Simulation summary

## FeOCl-type hafnium nitride chloride, neutral missing chlorine atom (VCl), 24-atom cell
PBE+D3(BJ) results
total spin moment per cell: 1 μB
maximum site-projected spin moment: 0.159 μB

## Mg3In2SiO8 (space group P1), neutral In vacancy (site 1 of 2), 28-atom cell
r2SCAN results
computed widest band gap in the vicinity of the Fermi level: 2.316 eV
computed electronic gap between occupied and empty levels: 0.078 eV

## fergusonite yttrium niobate (space group No. 15), (010) surface plane, 5.5 Å film
PET-OMat-S (machine-learned potential) results
E_surf: 1.01 J/m²

## Cu3Sn (space group No. 194), (0001) surface plane, 4.2 Å film
vdW-DF-cx results
WF: 4.50 eV

## platinum digermanide (space group No. 58), (010) surface plane, 15.5 Å film
optB88-vdW results
density of states within about 0.2 eV of the Fermi energy: 0.511 states/eV per atom

## Ca2H2ClBr (space group No. 99), sulfur on the chlorine site (SCl), 1 in 4
PBE+D3(BJ) results
a-axis lattice constant: 3.824 angstrom
c-axis lattice parameter: 7.153 angstrom
average distance from the impurity site to the 8 nearest atoms: 2.831 angstrom
volumetric strain based on volume per atom: -0.422 %

## Ta2WCo9 (space group R-3m), (0001) surface, 18.4 Å film
PBEsol results
density of states within about 0.2 eV of the Fermi energy: 1.141 states/eV per atom

## WSSe (space group No. 160), ultrathin sheet, 4 layers
PBE+D3(BJ) results
remark: doubtful
CBM depth below vacuum: 3.27 eV

## SrLa, (11-20)-oriented film, about 8 Å thick, with Ba for the outermost Sr
PBEsol results
WF: 2.45 eV

## CoNi2Si6 (space group No. 71), (100) surface plane, 3.8 Å film
LDA results
WF: 4.80 eV

## PtAl2 (space group I4/mmm), Cu substituting for Pt, under +1% of biaxial strain in the (001) plane, 1 in 8
PET-OMat-S (machine-learned potential) results
ΔE_sub: 2.15 eV

## BaNa2S2 (space group No. 164), (11-20) surface plane, 6.8 Å film
r2SCAN results
E_surf: 0.60 J/m²

## TiFe, (110)-oriented film, about 8 Å thick, with Ru for the outermost Fe
rev-vdW-DF2 results
WF: 4.98 eV

## indium monosulfide (space group No. 160), ultrathin sheet, 2 layers
PBE+D3(BJ) results
E_vac − E_VBM: 6.09 eV

## Nb3W (space group Fm-3m)
AM05 results
atomic volume: 16.8 Å³ per atom

## Co2GaAl (space group No. 123), (110) surface plane, 8.1 Å film
LDA results
WF: 5.09 eV

## Mg5ZnO6 (space group No. 65), (010) surface plane, 12.7 Å film
LAK results
remark: doubtful: it includes the strain energy of another functional's geometry
E_surf: 1.04 J/m²

## Ge2BiSbSe5 (space group No. 8)
PBEsol results
atomic volume: 26.0 Å³ per atom

## SnBiSbTe4 (space group No. 160), ultrathin sheet, 2 layers
PBE results
remark: doubtful
CBM depth below vacuum: 4.31 eV

## Hf2ZrS3Se3 (space group No. 8)
r2SCAN results
directionally averaged hole effective mass (harmonic mean): 0.293 m_0

## YScAl2N4 (space group No. 1)
r2SCAN results
remark: doubtful: it includes the strain energy of another functional's geometry
formation energy per atom: -1.58 eV per atom

## MoB4 (space group Immm)
PBEsol results
density of states within about 0.4 eV of the Fermi energy: 0.104 states/eV per atom

## Ge7C (space group No. 12)
r²SCAN+rVV10 results
density of states within about 0.4 eV of the Fermi energy: 0.084 states/eV per atom

## MgTaNbO6 (space group No. 113), (100) surface plane, 7.1 Å film
PBEsol results
E_vac − E_VBM: 7.95 eV